DFT results

compound & symmetry & functional & unit-cell edge length a [Å] & c-axis length [Å] & volumetric mass density [g/cm^3] & average nearest-neighbour interatomic distance [Å] & minimum distance from N to its nearest neighbors [Å] & distance from nitrogen to the furthest atom in its first coordination sphere [Å] \\
\hline
VMoN2 & P-6m2, #187 & DFT (PBE) & 2.822 & 5.474 & 7.693 & 2.113 & 2.099 & 2.157 \\